LAK gives antimony substituting for silicon (site 2 of 2) in MgBeSi2P4 (I-4, tetragonal) (1 in 10) a total spin magnetic moment of the cell of 0.999 Bohr magnetons and a maximum local spin moment of 0.099 Bohr magnetons.

TASK predicts that a neutral indium vacancy defect in InPO4 (indium orthophosphate) (I4_1/amd, tetragonal) (36-atom cell) has a total spin magnetic moment of the cell of 3 Bohr magnetons and a maximum local spin moment of 0.435 Bohr magnetons.

PBEsol gives a neutral Ni vacancy (site 1 of 3) in CoNi2Al3 (P4/mmm) (48-atom cell) (remark: doubtful) a total spin magnetic moment of the cell of 1.616 Bohr magnetons.

WC predicts that lead substituting for bismuth in Bi2CuO4 (bismuth cuprate) (P4/ncc, tetragonal) (1 in 8) (remark: not the ground state; doubtful: the moment doesn't fit the electron count, so bands are partly filled on this k-mesh) has a total spin magnetic moment of the cell of 1.869 Bohr magnetons and a maximum local spin moment of 0.390 Bohr magnetons.